Compound	System	Theory	Remark	ΔE$_{a}$,app (covered − clean), with gas-phase reference states [eV]
CH$_{3}$CH(CH$_{3}$)OH* → CH$_{3}$C(CH$_{3}$)OH* + H* on Ru(0001) with 3.1 Me-amd per nm²	1.59 nm² cell, Me-amd: N,N'-dimethylacetamidinate	r2SCAN+rVV10//rev-vdW-DF2	the same calculation in rev-vdW-DF2 missed its lab check on clean surfaces' barriers; the barrier may be too high, as the path starts above the reactants' lowest state; it binds differently on the clean surface; the clean surface's cell may differ in width	1.21